According to HSE, a Nb-on-Zr substitution next to an interstitial F atom (Nb_Zr–F_i) in monoclinic ZrO2 [P2_1/c, #14] (charge +1, spin 1/2, about C1 symmetry, nucleus: Zr with 7 O at 2.07 to 2.26 Å, 2.2 Å from the atom with the most spin) (remark: a lower, rearranged state exists; the isotropic part is numerically unsure by about 3 MHz; the isotropic part lacks core polarization) has a zirconium-91 principal hyperfine coupling (smallest in magnitude) of 8.16 MHz, a ⁹¹Zr hyperfine interaction tensor eigenvalue of second-largest magnitude of 9.10 MHz and a ⁹¹Zr hyperfine interaction tensor eigenvalue of greatest magnitude of 10.3 MHz.